First-principles data

compound & space group & case & measured & method & remark & result \\
\hline
Zr3PdPt2Zn3In3 & Imm2 & - & - & WC & - & density of states within about 0.4 eV of the Fermi level 0.376 states/eV per atom \\
TaMoN2 & P-6 & - & - & LDA & - & density of states within about 0.4 eV of the Fermi level 0.460 states/eV per atom \\
Cu₂Ta & Fmmm & - & - & PBEsol & doubtful: it relaxed to a cell whose proportions differ from the given one's by over 8% & density of states within about 0.4 eV of the Fermi level 0.723 states/eV per atom; shear modulus (Hill average) 51.81 GPa; Young's modulus (Hill average) 142.1 GPa; highest zone-centre vibration of the computed cell 230.8 cm⁻¹; Poisson's ratio (Hill average) 0.371; longitudinal speed of sound in a polycrystal 4.474 km/s \\
Ga₂In₄N₃As₃ & P3m1 & - & - & r2SCAN & - & density of states within about 0.4 eV of the Fermi level 0.110 states/eV per atom \\
Y2SiS & C2/m & - & - & r2SCAN & - & density of states within about 0.4 eV of the Fermi level 0.205 states/eV per atom; highest zone-centre vibration of the computed cell 306.7 cm⁻¹ \\
Fe₃O₄ & Fd3̄m & external pressure of 5 GPa & Fe3O4 (Fd-3m) at ambient pressure: ordered moment = 3.82 μB (single crystal, for Fe, 298 K, A (tetrahedral) site, 1.2% Ti, room temperature uncertain) & LDA & - & density of states within about 0.4 eV of the Fermi level 0.917 states/eV per atom; spin polarisation near the Fermi level -77.47 %; largest spin moment on one atom 3.194 μB \\
Al₄Sb₃As & Pm3̄m & - & - & OFR2 & doubtful & density of states within about 0.4 eV of the Fermi level 0.469 states/eV per atom \\
Co₂NbW₆Ta₃ & Immm & - & - & PBEsol & - & density of states within about 0.4 eV of the Fermi level 0.847 states/eV per atom; spin polarisation near the Fermi level 0.69 %; largest spin moment on one atom 0.396 μB \\
NiMo₃Ta₂ & R3̄m & - & - & LDA & - & density of states within about 0.4 eV of the Fermi level 1.090 states/eV per atom \\
Bi₂InSc₆S₃ & C2/m & - & - & r2SCAN+rVV10 & - & density of states within about 0.4 eV of the Fermi level 0.599 states/eV per atom \\
PtCo₃Si₈ & Pm3̄m & - & - & AM05 & - & density of states within about 0.4 eV of the Fermi level 0.309 states/eV per atom \\
TiTa₂V₃C₆ & P4mm & - & - & vdW-DF2 & - & density of states within about 0.4 eV of the Fermi level 0.502 states/eV per atom \\